InAlN2 [I-42d], Pb substituting for In, 1 in 8 by r²SCAN+rVV10 -> theoretical energy gap between occupied and unoccupied states 0.000 eV
Ta2Nb3N5 [C2] by HSE06 (remark: doubtful: the step to a band edge, which was taken from another method's bands, may not hold here) -> theoretical energy gap between occupied and unoccupied states 0.000 eV
Ga4AlAs5 [Cm], neutral native arsenic interstitial, cell size N_atoms = 30 by PBE+D3 -> theoretical energy gap between occupied and unoccupied states 0.000 eV
CaGa4O7 [C2/c], neutral gallium-site vacancy (site 2 of 2), cell size N_atoms = 24 by HSE06@PBE -> theoretical energy gap between occupied and unoccupied states 2.052 eV, total spin moment per cell 3 Bohr magnetons, highest spin magnetic moment among all atomic sites 0.459 Bohr magnetons
InGaAsSb [P3m1], neutral gallium-site vacancy (next to 4 As), cell size N_atoms = 32 by PBE+D3(BJ) -> theoretical energy gap between occupied and unoccupied states 0.000 eV
SnGe4SeTe4 [Cm], neutral tellurium-on-germanium antisite (site 3 of 4), cell size N_atoms = 30 by HSE06 -> theoretical energy gap between occupied and unoccupied states 0.000 eV
MgZnSi2O6 [R3], gallium substituting for silicon (site 2 of 2), Ga doping level: 25% by PBE -> theoretical energy gap between occupied and unoccupied states 0.000 eV
LiBiTi2O6 [Pm], neutral oxygen-site vacancy (next to 2 Ti), cell size N_atoms = 30 by HSE06 -> theoretical energy gap between occupied and unoccupied states 2.282 eV